DFT results

crystal; system; theory; remark; result
SiH3SiH2SiH2 adsorbate on the silicon-terminated (112) face of tetragonal-phase MoSi2; -; RPBE//rev-vdW-DF2; the same calculation in rev-vdW-DF2 missed its lab check; formation energy (reference species: SiH4(g), H2(g)) -0.19 eV
RuCp adsorbed on Al-terminated RuAl(100); -; r2SCAN+rVV10//rev-vdW-DF2; the same calculation in rev-vdW-DF2 missed its lab check; formation energy relative to Ru(s), CH4(g) and H2(g) 5.60 eV
CHCHC on CH3C/Rh(111) at a precoverage of 4.0 CH3C/nm²; slab cell with a surface area of 1.01 nm²; RPBE//rev-vdW-DF2; the same calculation in rev-vdW-DF2 missed its lab check on clean surfaces; "formation energy (reference species: CH4(g), H2(g)) 4.62 eV; change in adsorption energy relative to the clean surface (positive = weaker binding) 0.39 eV"
O-site F dopant in low-density a-InGaZnO4 (4.75 g/cc); O site originally coordinated by two Ga (1.86, 1.89 Å) and one In (2.23 Å), Fermi level at the CBM, referenced to ½F2 and ½O2; DD-PBE0; "a learned potential made the glass; not checked against measurements; one site in one model"; "ΔEf (charge +1) -0.09 eV; ΔEf (charge -1) -0.44 eV"
NiCp adsorbed on Ni/Si-terminated NiSi(111); -; r2SCAN+rVV10//rev-vdW-DF2; the same calculation in rev-vdW-DF2 missed its lab check; formation energy relative to Ni(s), CH4(g) and H2(g) 4.61 eV
PH adsorbed on the Pt (111) facet; -; optB88-vdW//rev-vdW-DF2; the same calculation in rev-vdW-DF2 missed its lab check; formation energy (reference species: PH3(g), H2(g)) -2.20 eV
SiBrCH3 adsorbed on the silicon-terminated (021) face of the C49 polymorph of TiSi2 (a axis shortest, b axis longest); -; optB88-vdW//rev-vdW-DF2; "the same calculation in rev-vdW-DF2 missed its lab check; some starts fell apart, so it may be short-lived"; E_f (vs. CH4(g), SiH4(g), HBr(g), H2(g)) -1.37 eV
N_O in amorphous In-Ga-Zn-O (In:Ga:Zn = 1:3:2); mean over sites, EF = E_CBM, vs. ½N2 and ½O2; DFT (r2SCAN); "a learned potential made the glass; not checked against measurements, and a related check on crystals missed"; "ΔEf (charge +1) 5.70 eV; ΔEf (charge -1) 3.78 eV"
F_O in amorphous In-Ga-Zn-O (In:Ga:Zn = 1:2:1); O site originally coordinated by two Zn (1.87, 1.91 Å) and one In (1.99 Å), Fermi level at the CBM, referenced to ½F2 and ½O2; DFT (r2SCAN); "a learned potential made the glass; not checked against measurements; one site in one model; the ion has left its site, so it's more like an interstitial near a neutral vacancy; includes a lasting rearrangement of the glass"; ΔEf (charge -1) -0.07 eV
oxygen vacancy near the interface of silicon (001) with HfO2; 1.1 Å into the amorphous HfO2 from interface 1, the upper (001) face of Si against HfO2, at a site bonded to 2 Hf + 1 Si, Fermi level at the VBM of Si, against O2 molecules; DFT (r2SCAN); "one site in one model; not checked against measurements"; ΔEf, charge state 0 5.48 eV
Ru(CH3C(CH)CHC(CH2)CH3)(EtCp) adsorbed on Ru(0001); -; r2SCAN+rVV10//rev-vdW-DF2; "the same calculation in rev-vdW-DF2 missed its lab check; some starts fell apart, so it may be short-lived"; formation energy relative to Ru(s), CH4(g) and H2(g) 11.47 eV
F-precovered Mo(110) (7.1 F per nm²) with adsorbed OH; slab cell with a surface area of 1.12 nm²; RPBE//rev-vdW-DF2; the same calculation in rev-vdW-DF2 missed its lab check on clean surfaces; "formation energy (reference species: H2O(g), H2(g)) -0.58 eV; change in adsorption energy relative to the clean surface (positive = weaker binding) 0.30 eV"
atomic C adsorbed on Ir(111) precovered with 3.9 CH per nm²; 1.03 nm² cell; rev-vdW-DF2; this method missed its lab check on clean surfaces; "formation energy (reference species: CH4(g), H2(g)) 1.72 eV; change in adsorption energy relative to the clean surface (positive = weaker binding) 0.34 eV"
F_O in amorphous In-Ga-Zn-O (In:Ga:Zn = 5:1:6); at an O site originally bonded to Zn at 1.97 Å, In at 2.05 Å, In at 2.12 Å, Zn at 2.33 Å, Fermi level at the conduction band minimum, against ½F2 and ½O2; hybrid DFT (HSE06); "a learned potential made the glass; not checked against measurements; one site in one model; includes a lasting rearrangement of the glass"; ΔEf (charge -1) 1.29 eV
CH3NHC adsorbed on Si-terminated MnP-type RhSi(011) (axes b < a < c); -; r2SCAN+rVV10//rev-vdW-DF2; the same calculation in rev-vdW-DF2 missed its lab check; reaction energy to form it from the gases CH4, NH3 and H2 2.88 eV
one added water molecule (whole or as two hydroxyls) in amorphous In-Ga-Zn oxide (In:Ga:Zn = 4:2:3); at a site beside a void where it rests at charge 0 as two hydroxyls, with O bonded to Zn at 1.93 Å, Ga at 1.96 Å, and O bonded to Ga at 1.92 Å, Zn at 1.97 Å, In at 2.44 Å, Fermi level at the conduction band minimum, against water vapour; HISS; "a learned potential made the glass; not checked against measurements, and a related check on crystals missed; without dispersion; one site in one model"; ΔEf (charge 0) -1.21 eV
an O vacancy near the interface of amorphous Al2O3 on amorphous SiO2; 4.1 Å into the amorphous Al2O3 from interface 2, at a site bonded to 3 Al, Fermi level at the VBM of amorphous Al2O3, against O2 molecules; DFT (r2SCAN); "one site in one model; not checked against measurements"; ΔEf, charge state 0 6.55 eV
cyclo[CH2CH2CH2CH2CH] adsorbed on N/Ti-terminated TiN(100); -; RPBE//rev-vdW-DF2; the same calculation in rev-vdW-DF2 missed its lab check; formation energy (reference species: CH4(g), H2(g)) 5.37 eV
H interstitial defect in the vicinity of the orthorhombic Hf0.5Zr0.5O2(100)/a-SiO2 interface; 2.8 Å into the amorphous SiO2 from interface 2, bonded to 1 O at charge +1, bonded to 1 Si + 1 Zr at charge -1, Fermi level at the VBM of orthorhombic Hf0.5Zr0.5O2, against H2 molecules; HISS; "one site in one model; not checked against measurements"; ΔEf, charge state 0 2.26 eV
interstitial O in amorphous In-Zn oxide (In:Zn = 5:1); at a site where it rests at charge 0 as a peroxide ion, with O bonded to In at 2.13 Å, In at 2.21 Å, and O bonded to In at 2.14 Å, In at 2.33 Å, In at 2.63 Å, Fermi level at the conduction band minimum, against ½O2; HSE06 (relaxed in HSE06); "a learned potential made the glass; not checked against measurements, and a related check on crystals missed; one site in one model"; "ΔEf (charge 0) 0.89 eV; ΔEf (charge -1) 1.01 eV; ΔEf (charge -2) 0.10 eV"
F dopant at the O site of amorphous In-Ga-O with cation ratio In:Ga = 3:1; O site, originally CN = 3 with r(O–In) = 2.14, 2.19, 2.28 Å, EC − EF = 0, w.r.t. ½F2 and ½O2; DD-PBE0; "a learned potential made the glass; not checked against measurements; one site in one model"; "ΔEf (charge +1) -1.30 eV; ΔEf (charge -1) 1.48 eV"
adsorbed CH3CH(CH2)NCH on Al/Co-terminated CoAl(110); -; r2SCAN+rVV10//rev-vdW-DF2; "the same calculation in rev-vdW-DF2 missed its lab check; the slab's lower magnetic state isn't used"; reaction energy to form it from the gases CH4, NH3 and H2 3.07 eV
an O vacancy holding one H in amorphous Ga-Zn oxide (Ga:Zn = 1:2); mean over sites, Fermi level at the conduction band minimum, against ½O2 and ½H2; DD-PBE0; "a learned potential made the glass; not checked against measurements"; ΔEf (charge +1) 4.08 eV
interstitially incorporated N2 molecule in amorphous-phase In2O3; void-adjacent site where it sits as molecular N2 in charge state 0, one N bonded to In at 2.60 Å and the other to no metal, EF at the CBM, relative to N2 gas; DFT (r2SCAN); "a learned potential made the glass; not checked against measurements; without dispersion; one site in one model"; ΔEf (charge 0) 1.43 eV
SiHI2 on the Si-terminated (10-12) surface of NbSi2; -; r2SCAN+rVV10//rev-vdW-DF2; "the same calculation in rev-vdW-DF2 missed its lab check; some starts fell apart, so it may be short-lived"; reaction energy to form it from the gases HI, SiH4 and H2 -2.62 eV
interstitial O2 in a-InGaZnO with In:Ga:Zn = 2:1:1; located by a void, where at net charge 0 it sits as triplet molecular O2, one O free of metal bonds and the other forming a 2.49 Å Zn–O bond, electron chemical potential at the CBM, gaseous O2 as reference state; DFT (r2SCAN); "a learned potential made the glass; not checked against measurements, and a related check on crystals missed; without dispersion; one site in one model"; "ΔEf (charge 0) 0.80 eV; ΔEf (charge -1) 0.44 eV; ΔEf (charge -2) 0.41 eV"
Ni(CH3CH(CH2)NCHCHNCH(CH3)CH3)(iPr-dad) adsorbed on Ni-terminated δ-Ni2Si(100) (axes b < a < c); iPr-dad: 1,4-diisopropyl-1,4-diazabutadiene; RPBE//rev-vdW-DF2; the same calculation in rev-vdW-DF2 missed its lab check; formation energy w.r.t. Ni(s) + CH4(g) + NH3(g) + H2(g) 19.95 eV
molecule of N2 occupying an interstice in an amorphous oxide of In and Ga in the atomic ratio 2:1; cavity-adjacent position occupied in the 0 charge state by molecular N2, both N atoms uncoordinated by metal, εF at the CBM, chemical potential taken from N2 gas; hybrid DFT (HSE06); "a learned potential made the glass; not checked against measurements; without dispersion; one site in one model"; ΔEf (charge 0) 2.46 eV
Ta(N(CH3)2)3 surface species on the Si-terminated (10-12) face of TaSi2; -; r2SCAN+rVV10//rev-vdW-DF2; the same calculation in rev-vdW-DF2 missed its lab check; formation energy w.r.t. Ta(s) + CH4(g) + NH3(g) + H2(g) 2.91 eV
SiHBr2 adsorbed on Sc/Si-terminated ScSi(010) (axes c < a < b); -; rev-vdW-DF2; "this method missed its lab check; the program warned about an electronic state; an adsorbate has partly split; some starts fell apart, so it may be short-lived"; reaction energy to form it from the gases HBr, SiH4 and H2 -3.68 eV
interstitial Cl in amorphous In-Ga-Zn oxide (In:Ga:Zn = 1:1:2); at a site where it rests at charge -1 as a chloride ion, with Cl bonded to In at 2.59 Å, Zn at 2.71 Å, In at 2.90 Å, Fermi level at the conduction band minimum, against ½Cl2; DFT (r2SCAN); "a learned potential made the glass; not checked against measurements; one site in one model"; ΔEf (charge -1) -1.39 eV
C2H5 adsorbed on Co/Si-terminated CoSi2(110); -; rev-vdW-DF2; this method missed its lab check; formation energy (reference species: CH4(g), H2(g)) 0.78 eV